[RPBE//r2SCAN+rVV10] adsorbate-free wurtzite ZnO(10-10), reaction ZnCl2* + TMEDA(g) → ZnCl2(TMEDA)* (TMEDA = tetramethylethylenediamine) at a top Zn atom (originally bonded to 3 O), 1.34 nm² cell (remark: not checked against measurements; a state may be metastable): ΔE_uptake of the ligand = -0.13 eV
[r2SCAN+rVV10] tetragonal (P4mm) BaTiO₃(001) sandwiched between short-circuited Pt(001) electrodes, 21 cation planes thick, ending in BaO, fcc Pt strained to fit the film, abrupt single-domain model, at the interface that the polarization points away from (remark: not checked against measurements): interlayer spacing between the last cation layer of the film and the first electrode layer = 2.67 Å, first-layer buckling of the electrode = 0.45 Å, QTAIM charge per unit area on the closer half of the electrode = -0.02 e/nm², mean QTAIM charge of the outermost O atoms in the film = -1.18 e, signed distance from the film's outermost cation plane to its outermost oxygen atom (outward positive) = 0.35 Å
[ωB97M-V//r2SCAN+rVV10] amorphous SiO2 with 4.1 OH per nm², carrying the product of O-H* + Ru(EtCp)(dmpd) → O-Ru(EtCp)* + Hdmpd, reaction Ru(EtCp)* + H2 → RuH* + EtCpH, 1.45 nm² cell (remark: not checked against measurements; one patch of a glass that a learned potential made; the precursor's own reaction is doubtful; the reference surface isn't in its lowest form; the reference surface relaxed to a lower form; the slab has a lower form): reaction energy from the separated reactants to the adsorbed products = 0.16 eV
[HSE06] GaAl₇N₈ in Cm, hafnium incorporated on the aluminum sublattice, an ordered alloy, on the 4b site with 4 N neighbours at a mean 1.89 Å (remark: a lower state may be missing; a further charge may be stable; this method missed its lab check): maximum stable charge state, q_max = 1 e
[r2SCAN] extra Ca atom in organosilicate glass (SiCOH) with one methyl group to each Si, mean over cells' lowest sites (remark: not checked against measurements; the glass is a bond-switching model): (2+/0) defect level above the top of the valence band = 3.38 eV
[harmonic transition-state theory on RPBE//rev-vdW-DF2] H loss from adsorbed C₂H₄ to give CH₂CH* and H* on the Al/Sc termination of Al₃Sc(111) after preadsorption of 13.8 N atoms nm⁻², 1.16 nm² cell (remark: the layer has a lower arrangement that the search missed; the barrier may be too high, as the path starts above the reactants' lowest state; the surface itself rearranges; counts from the reactant's rearranged layer; the top may be too high, as its layer is in a higher form than the reactant's; the layer is metastable): log10 of the reactive sticking coefficient at 300 °C, neglecting site blocking by the layer = -17.8
[LAK on r2SCAN geometries] InGaZnO₄ (amorphous, low density, 5.24 g/cm³), O atom (bonded to 1 In and 2 Ga; 3.09 Å from the defect) at interstitial H (charge +1; as a hydroxyl; nearest metals In at 2.6 Å, Zn at 2.7 Å, Zn at 2.7 Å, Zn at 2.7 Å and Ga at 3.3 Å) (remark: such values missed their lab check; a learned potential made the glass): C_Q(¹⁷O) = 4.94 MHz
[PBE0-D3(BJ)] gas-phase reaction Cu(nacnac)(N2) → Cu(nacnac) + N2, nacnac: N,N'-dimethyl-2,4-pentanediiminato: d(Cu-N) to the leaving ligand in the reactant = 1.807 Å, total Wiberg-Mayer bond index to the leaving ligand = 0.45, inverse compliance constant of the breaking bond = 182 N/m, total Bader charge of the departing ligand in the reactant complex = -0.18 e, electronic bond dissociation energy without fragment relaxation = 94 kJ mol⁻¹
[ωB97X-D3(BJ)] gaseous ZnEt(iPr), name: ethyl(isopropyl)zinc: Hirshfeld charge on Zn = 0.48 e, ethyl group Hirshfeld charge q(Et) = -0.24 e, net charge on the isopropyl ligand from Hirshfeld population analysis = -0.24 e
[r2SCAN+rVV10] H-passivated Si(100)-2×1 surface made up of H–Si–Si–H dimers, band of the wag of CH2 bonded to two C (one mode per cell) at the reacting site after the step Si-H* + Si(nPr)Cl3 → Si-Si(nPr)Cl2* + HCl, 1.2 nm² cell (remark: the product may have lower forms): ω_harm = 1351 cm^-1
[r2SCAN+rVV10] rutile TiO2 with 4 Si for Ti in 8 formula units, one quasi-random cell, stress-free, space group Cm, the ideal rutile cell's axes a ≤ b (remark: this method missed its lab check; the cell is polar, so this may be a frozen ferroelectric's response; undoped rutile TiO2 comes out much too soft): ω_soft (E ∥ a) = 204 cm^-1, soft-mode frequency ωs in the b direction = 204 cm^-1, ω_soft (E ∥ c) = 289 cm^-1, fractional soft-mode contribution to ε_ion along a = 0.21, proportion of the ionic dielectric response along b arising from the soft phonon = 0.21, ratio of the soft-mode dielectric strength to the ionic permittivity along c = 0.22
[ωB97M-V//r2SCAN+rVV10] β-Si₃N₄(0001) with mixed NH₂ (6.0 per nm²) and NH (6.0 per nm²) termination, reaction N-H* + Ti(NMe2)4 → N-Ti(NMe2)3* + HNMe2 (first ligand exchange), 1.50 nm² cell (remark: not checked against measurements): adsorption energy prior to reaction, negative for binding = -0.91 eV, reaction energy ΔE, separated reactants → separated products = -0.38 eV, energy of the separated products relative to the separated reactants, at the best site found = -0.46 eV, reaction energy to the adsorbed product state, referenced to the separated reactants, before desorption = -0.16 eV
[PBEsol] rock salt TiC, carbon-vacancy-assisted migration of carbon-site oxygen, path: the lowest for long-range travel (remark: not checked against measurements): activation barrier for hopping = 3.23 eV
[rev-vdW-DF2] the reaction TiF4* + AlI3* → AlFI3* + TiF3* on Al-terminated Al3Ti(110) (remark: this method puts whole depositions too far uphill): reaction energy with each species adsorbed separately = 1.35 eV
[r2SCAN] interstitial Co in amorphous TiO₂, charge +3, mean over cells' lowest sites (remark: this method missed its lab check; a learned potential made the glass): nearest-neighbor distance of Co = 1.86 Å
[ωB97M-V//ωB97X-D3(BJ)] gas-phase reaction Hf(CH3)2Cp2 + Si(OH)(OSiH3)3 → Hf(OSi(OSiH3)3)(CH3)2Cp + CpH, second reactant: a molecular model of a lone silanol; surface modeled: silica (remark: not checked against measurements): ΔH of reaction at 298 K = -16.0 kJ mol⁻¹, reaction Gibbs energy ΔrG at 100 °C and 1 bar = -15.4 kJ mol⁻¹, reaction Gibbs energy ΔrG at 200 °C and 1 bar = -14.2 kJ mol⁻¹, reaction Gibbs energy ΔrG at 300 °C and 1 bar = -12.8 kJ mol⁻¹, reaction Gibbs energy ΔrG at 400 °C and 1 bar = -11.2 kJ mol⁻¹
[r2SCAN+rVV10] wurtzite ZnO doped with 33.3% Cd on the cation sites, stress-free, one quasi-random Zn32Cd16O48 cell, single domain: clamped-ion contribution to the piezoelectric constant e33 = -0.66 C m⁻², internal-strain contribution to the piezoelectric constant e33 = 2.14 C m⁻², clamped-ion C33 = 272 GPa
[PBE0-D3(BJ)] gas-phase reaction HfCp2(NMe2)2 → HfCp2H(NMe2) + MeN=CH2 (remark: not checked against measurements): single-step barrier height in enthalpy at 298 K = 212.1 kJ mol⁻¹, one-step activation entropy at 298 K and 1 bar = -7 J/(mol K)
[transition-state theory on r2SCAN+rVV10] single copper adatom on a bare AlN(10-10) surface (remark: this method missed its lab check on barriers): hopping rate per path in the second easiest direction at 25 °C = 3e-09 s⁻¹, hopping rate per path in the second easiest direction at 100 °C = 5.9e-05 s⁻¹, hopping rate per path in the second easiest direction at 250 °C = 4.7 s⁻¹, hopping rate per path in the second easiest direction at 400 °C = 2400 s⁻¹
[r2SCAN] amorphous indium gallium zinc oxide with an atomic ratio of In:Ga:Zn = 5:1:6, O atom (bonded to 1 In, 1 Ga and 2 Zn; 3.02 Å from the defect) at interstitial H (charge -1; as a hydroxyl; nearest metals Zn at 2.1 Å, In at 2.4 Å, Zn at 2.5 Å, Zn at 2.6 Å and Zn at 2.9 Å) (remark: not checked against measurements; a learned potential made the glass; the structure isn't a minimum in HSE06; it may ionize in a larger cell; metals trap two of the electrons, and in HSE06 such forms are almost never as stable as charge +1; includes a lasting rearrangement of the glass; without the cell's charged background, about 0.2 eV higher per unit of positive charge; with the core hole its sign may differ): initial-state O 1s core-level binding energy shift relative to the O average in the defect-free film = 0.21 eV, initial-state O 1s core-level shift (CLS) from the same atom's binding energy in the pristine structure = 0.15 eV
[LAK on r2SCAN geometries] amorphous In-Zn oxide (In:Zn = 2:1), metal atom (of those within 4 Å) whose 1s level changes most at interstitial H (charge +1) (remark: such values missed their lab check, which had only other elements; a learned potential made the glass; some sites include a lasting rearrangement of the glass): average absolute ¹¹⁵In quadrupole coupling constant C_Q over 4 sites occupied by In = 286 MHz, min. absolute ¹¹⁵In QCC (C_Q, 4 In sites) = 211 MHz, largest ¹¹⁵In NMR quadrupolar coupling magnitude C_Q among 4 sites where the atom in question is indium = 333 MHz, 1σ dispersion in the magnitude of C_Q (e²qQ/h) for ¹¹⁵In over 4 indium sites = 54 MHz
[HSE06-D3(BJ)//r2SCAN+rVV10 with a ωB97M-V cluster correction] Si(001)-(2×1):H surface with SB steps of the nonrebonded type, bare only at the reaction site, reaction Br* + H* → HBr(g) (recombinative desorption) at two neighbouring atoms of a step's edge (Ge-Br and Ge-H), 4.73 nm² cell (remark: not checked against measurements; a state with two lone dangling bonds may have a lower, spin-polarized form): reaction energy to the adsorbed products, before desorption = 2.60 eV
[PBEsol ΔSCF on r2SCAN+rVV10 geometries] pristine TiN (100) facet, Co atom (bonded to 4 C, and to N and Ti of the surface) of intact adsorbed CoCp(CO)2, coverage 0.86 per nm² (remark: its lab check passed, but had no case like this; partly dissociated, with a bond stretched by over 18%; its calibration, in a metal, may not carry over; less sure for a transition metal in a compound): Co 2p3/2 binding energy (referenced to the Fermi level, calibrated to one measured line) = 779.36 eV
[RPBE ΔSCF on r2SCAN+rVV10 geometries] adsorbate-free W (110) facet, Hf atom (bonded to 4 Br, and to W of the surface) of intact adsorbed HfBr4, coverage 0.88 per nm² (remark: its lab check passed, but had no case like this; its calibration, in a metal, may not carry over; at best metastable, as a reacted form is lower; less sure for a transition metal in a compound): Hf 4f7/2 binding energy (referenced to the Fermi level, calibrated to one measured line) = 15.22 eV
[r2SCAN-D4/SMD//B3LYP-D4 with no outer waters] [Al(H₂O)₆]³⁺ + NCS⁻ ⇌ [Al(NCS)(H₂O)₅]²⁺ + H₂O in water, ligand, in any protonation state: thiocyanate (remark: the same calculation in ωB97M-V/SMD missed its lab check; the method's mean absolute error on like measurements is 8.8 log units): log10 of the association constant at 25 °C = 8.6
[r2SCAN-D4//ωB97X-D3(BJ)] reaction CHClI₂(g) + e⁻ → CHI₂⁺(g) + Cl⁻(g) + e⁻ (remark: not checked against measurements): thermochemical threshold at 0 K = 7.17 eV
[PBEsol] Pt in Fm-3m, free-standing 1.95 nm diameter [110] nanowire, 55 atoms per repeat (remark: not checked against measurements): excess energy with respect to bulk at 0 K = 0.401 eV atom⁻¹, (E − E_bulk)/A at 0 K (A the nominal surface area) = 2.08 J/m²
[rev-vdW-DF2] reaction Rh(C2H4)* → Rh* + C2H4* on Si-terminated MnP-type RhSi(011) (axes b < a < c) (remark: this method puts whole depositions too far uphill): reaction energy with each species adsorbed separately = 0.56 eV
[ωB97M-V//ωB97X-D3(BJ)] gaseous InMe2(hfac), name: (hexafluoroacetylacetonato)dimethylindium: E(cation//cation) − E(cation//neutral) = -0.56 eV, energy change on structural relaxation of the anion after vertical electron attachment = -0.56 eV
[one-shot HSE06 on r2SCAN+rVV10 orbitals and geometries] 3-cation-layer free-standing (001) slab of α-PbO₂-structured TiO₂ (Pbcn), indexed on a 4.5 × 5.5 × 4.9 Å cell, bare (remark: this method missed its lab check; the k-mesh can miss a band edge): IP (bulk VBM, average of both sides) = 8.16 eV
[LDA] polar orthorhombic (Pca21) ZrO2 with Ga on 3.12% of the cation sites and F on 1.56% of the anion sites, stress-free, one quasi-random Zr31GaO63F cell, uniform polarization reversal with the polar and spacer layers swapping roles (remark: not checked against measurements): energy of the switched state relative to the initial state, with the dopant sites unchanged = 16.2 meV per formula unit, switched charge density along c divided by two (Ps) = 53.3 μC cm⁻²
[optB88-vdW//r2SCAN+rVV10] bare (0001) face of ruthenium, reaction HfCp(NMe2)3 → Hf(C5H5)(NMe2)2* + NMe2* (HfCp(NMe2)3 = (cyclopentadienyl)tris(dimethylamido)hafnium) at a full inhibitor layer of benzenethiol (bound by PhSH → C6H5* + S* + ½ H2; 1.9 per nm²), 1.57 nm² cell (remark: not checked against measurements; the inhibitors move aside, over an unknown barrier): reaction energy from the separated reactants to the adsorbed products = -0.35 eV